formula & symmetry & functional & remark & magnetic moment [μ_B/atom] \\
\hline
TiBeSi2 & I4/mmm & r2SCAN & - & 0.00 \\
Th$_3$Si$_4$I$_2$ & P$\bar{3}$m1, no. 164 & r2SCAN+rVV10 & - & 0.00 \\
CsNa$_5$O$_3$ & P4/nmm, no. 129 & PBE & - & 0.00 \\
Rb$_2$KUF$_6$ & P2$_1$/c, no. 14 & r2SCAN & the magnetic order is undecided & 0.30 \\
KLaVO4 & P4/nmm & r2SCAN+U & - & 0.00 \\
ZrH & Fd-3m & r2SCAN & - & 0.00 \\
ZrO$_2$ & Cmcm, no. 63 & PBE & - & 0.00 \\
Sc$_2$PtHgSn$_2$ & P$\bar{4}$m2, no. 115 & HSE06 & - & 0.00 \\
Ge3O4F4 & P21 & r2SCAN+rVV10 & - & 0.00 \\
BeWO$_4$ & F$\bar{4}$3m, no. 216 & r2SCAN & - & 0.00 \\
LaNi$_9$Si$_4$ & I4/mcm, no. 140 & PBEsol & - & 0.00 \\
Rb$_3$I$_2$ & R$\bar{3}$m, no. 166 & r2SCAN+rVV10 & - & 0.00 \\
Mg$_4$VO$_5$ & I4/mmm, no. 139 & r2SCAN & - & 0.00 \\
LiCuO & I4/mmm, no. 139 & PBE & - & 0.00 \\
Cs2Ti2O5 & R-3m & r2SCAN & - & 0.00 \\
KTl$_2$OsO$_6$ & C2/m, no. 12 & rev-vdW-DF2 & - & 0.00 \\
TiTa$_2$Co$_4$RuB$_2$ & P4/mbm, no. 127 & r2SCAN & - & 0.39 \\
CaYSc$_2$O$_5$ & Cmcm, no. 63 & PBE & - & 0.00 \\
TlCuAuO4 & C2/c & r2SCAN & - & 0.00 \\
GeSiO$_4$ & P$\bar{4}$2$_1$m, no. 113 & r2SCANh & - & 0.00 \\
YAgSe$_2$ & R$\bar{3}$m, no. 166 & HSEsol & - & 0.00 \\
Sm$_5$Bi$_3$ & P6$_3$/mcm, no. 193 & r2SCAN & 4f moments left out & 0.06 \\
Cs2CdI4 & Cmc21 & r2SCAN+rVV10 & - & 0.00 \\
TlLaMnO4 & P4/nmm & r2SCAN & the magnetic order is undecided & 0.43 \\
Sc$_2$CoNi$_2$Si$_5$ & Ibam, no. 72 & r2SCAN & - & 0.00 \\
TmPt$_4$In & F$\bar{4}$3m, no. 216 & r2SCAN & 4f moments left out & 0.00 \\
Tm$_4$Pt$_7$Al$_6$ & Im$\bar{3}$m, no. 229 & PBE & 4f moments left out & 0.00 \\
Ti2Nb3Al15 & Immm & r2SCAN & - & 0.00 \\
Cs$_2$RbAg$_3$Sb$_2$ & R$\bar{3}$m, no. 166 & r2SCAN+rVV10 & - & 0.00 \\
CoTe$_2$I$_4$ & P2/c, no. 13 & r2SCAN+U+rVV10 & - & 0.00 \\
UOS & P4/nmm, no. 129 & PBE & - & 0.66 \\
Ba3Mn3O7 & C2/c & r2SCAN & - & 0.00 \\